With r²SCAN, we obtain for Hf2CAs (R3m) a DOS(E_F) (with SOC) of 0.47 per eV per atom.